First-principles data

GGA-PBEsol run on orthorhombic titanium dioxide (TiO2) in Pnma, No. 62, (001) surface plane, film thickness 18.0 Å finished: surface formation energy = 0.80 J/m^2 [expt.: TiO2 (rutile, P42/mnm): mean surface energy 2.2 J/m² (anhydrous surface)]
MEAM (force field) run on delta-titanium nitride (110) surface, film thickness 4.5 Å finished: surface formation energy = 2.63 J/m^2
SevenNet-l3i5 (machine-learned potential) run on trigonal Al6C3SeS2 (10-10) surface in P31m, No. 157, film thickness 10.4 Å finished: surface formation energy = 0.92 J/m^2
MACE-MPA-0 (machine-learned potential) run on zinc-blende copper(I) bromide (110) surface, film thickness 10.1 Å finished: surface formation energy = 0.05 J/m^2
r2SCAN+rVV10 run on rutile hafnium oxide (110) surface, film thickness 3.5 Å finished: surface formation energy = 2.45 J/m^2
r²SCAN run on half-Heusler MnNiAs (110) surface, film thickness 4.0 Å (remark: doubtful: it includes the strain energy of another functional's geometry) finished: surface formation energy = 1.35 J/m^2
PET-OMAD-S (machine-learned potential) run on hexagonal ZrMo2N3 (10-10) surface in P6_322, No. 182, film thickness 8.7 Å finished: surface formation energy = 2.27 J/m^2
AM05 run on orthorhombic thallium metavanadate (TlVO3) in Pbcm, No. 57, (010) surface plane, film thickness 11.0 Å (remark: doubtful: it includes the strain energy of another functional's geometry) finished: surface formation energy = 0.18 J/m^2
r²SCAN run on Ag3CuSn2 in Immm, (010) surface, 6.3 Å film (remark: doubtful: it includes the strain energy of another functional's geometry) finished: surface formation energy = 0.75 J/m^2
r²SCAN run on orthorhombic Ni2InSb (100) surface in Pmn2_1, No. 31, film thickness 7.6 Å (remark: doubtful: it includes the strain energy of another functional's geometry) finished: surface formation energy = 1.12 J/m^2
GGA-PBEsol run on orthorhombic HfTi2N3 (001) surface in Immm, No. 71, film thickness 4.6 Å finished: surface formation energy = 3.11 J/m^2
GGA-PBE run on orthorhombic Ag2PdO2 (010) surface in Immm, No. 71, film thickness 6.8 Å finished: surface formation energy = 0.71 J/m^2
LDA run on CdZnSe2 in P3m1, (11-20) surface, 6.2 Å film finished: surface formation energy = 0.42 J/m^2
PBE+D3(BJ) run on orthorhombic silica (SiO2) in C222_1, No. 20, (110) surface plane, film thickness 12.9 Å (remark: doubtful: it includes the strain energy of another functional's geometry) finished: surface formation energy = 1.73 J/m^2 [expt.: SiO2 (phase not stated): mean surface energy 0.307 J/m² (silica)]
r2SCAN+D3(BJ)-ATM run on tetragonal InGaAl2N4 (100) surface in I-4, No. 82, film thickness 6.8 Å finished: surface formation energy = 3.06 J/m^2
PET-OMAD-S (machine-learned potential) run on rhombohedral As3P (10-11) surface in R-3m, No. 166, film thickness 10.8 Å finished: surface formation energy = 0.23 J/m^2